Computed values

We ran HLE16 on Mn1 Na2 O8 P2 Sr1 (P-3m1) (on the lattice of Na2BaMnP2O8) (remark: doubtful) and found that its m_h* (harmonic average over directions) is 2.372 m0.
We ran LDA on wurtzite AlP (-2.25% biaxial strain in the (0001) plane) and found that its static dielectric constant is 10.5. When unstrained AlP (zincblende, F-43m) is measured, the static permittivity is 9.9.